| Crystal | Space group | Case | Method | Plasma frequency of the conduction electrons [eV] |
|---|---|---|---|---|
| Cu2Al3 | P-3m1 | - | r2SCAN, from the optical spectrum | 6.20 |
| hafnium tungsten nitride HfW₃N₄ | Pm-3m | - | r2SCAN, from the optical spectrum | 7.54 |
| intermetallic Fe₃Ir | Fm-3m | - | r2SCAN, from the optical spectrum | 5.56 |
| palladium telluride Pd₁₃Te₂ | C2/m | - | r2SCAN, from the optical spectrum | 3.14 |
| titanium silicide Ti₃Si₂ | P4/mbm | - | r2SCAN, from the optical spectrum | 3.46 |
| intermetallic Co₃Ni₅ | Cmmm | - | r2SCAN, from the optical spectrum | 6.77 |
| Y2AgAl3 | Cm | wavelength: 633, thickness: 10 | PBEsol, from the optical spectrum | 3.32 |
| intermetallic Zr₆Cu₇Zn₁₆ | Fm-3m | - | r2SCAN, from the optical spectrum | 2.46 |
| NiTa₈C₄S₈ | P-3m1 | wavelength: 555, thickness: 200 | r2SCAN, from the optical spectrum | 2.63 |
| intermetallic IrGa₂ | Fddd | - | r2SCAN+rVV10, from the optical spectrum | 4.91 |
| Zr₂SiSb₃ | P-4m2 | - | r2SCAN, from the optical spectrum | 3.41 |
| intermetallic ZrTi₂Bi | P4₂/mmc | - | r2SCAN+rVV10, from the optical spectrum | 2.93 |
| YMgNi4 | F-43m | - | r2SCAN, from the optical spectrum | 3.59 |
| Zr3C2 | R-3m | - | r2SCAN+rVV10, from the optical spectrum | 2.51 |
| NbSeS | P-3m1 | - | r2SCAN+rVV10, from the optical spectrum | 1.63 |
| intermetallic Ti₂Cu | I4/mmm | - | r2SCAN, from the optical spectrum | 3.54 |
| Nb2GaC MAX phase | P63/mmc | - | r2SCAN, from the optical spectrum | 4.57 |
| Ba₂YCu₂CoO₇ | Pmmm | - | r2SCAN, from the optical spectrum | 3.45 |
| TiTa2C | Cmmm | - | r2SCAN, from the optical spectrum | 4.13 |
| samarium tantalum nitride SmTaN₂ | P6₃/mmc | - | r2SCAN, from the optical spectrum | 2.05 |
| LaCoSiN | P4/nmm | - | r2SCAN, from the optical spectrum | 3.35 |
| ordered FeGe₀.₅Si₀.₅ | P4/mmm | - | r2SCAN+rVV10, from the optical spectrum | 3.78 |
| zirconium niobium nitride ZrNb₃N₄ | Pm-3m | - | r2SCAN, from the optical spectrum | 9.18 |
| intermetallic Fe₇Ni₂ | P-3m1 | - | r2SCAN, from the optical spectrum | 6.54 |
| Li2Ca2Cu15 | R-3m | - | r2SCAN, from the optical spectrum | 5.45 |
| intermetallic ZrCuSn | Pnma | - | r2SCAN, from the optical spectrum | 3.18 |
| tantalum nickel arsenide Ta₂NiAs | P2₁/m | - | r2SCAN, from the optical spectrum | 3.47 |
| Zr₈C₃N₂ | C2/m | - | r2SCAN, from the optical spectrum | 2.83 |
| intermetallic Ho₂MgSn₂ | P4/mbm | - | r2SCAN+rVV10, from the optical spectrum | 2.81 |
| rock-salt YTe | - | wavelength: 800, thickness: 10 | PBEsol, from the optical spectrum | 5.85 |
| Hf4BN2 | C2/m | - | r2SCAN, from the optical spectrum | 3.44 |
| scandium sulfide Sc₅S₇ | C2/m | - | r2SCAN+rVV10, from the optical spectrum | 2.08 |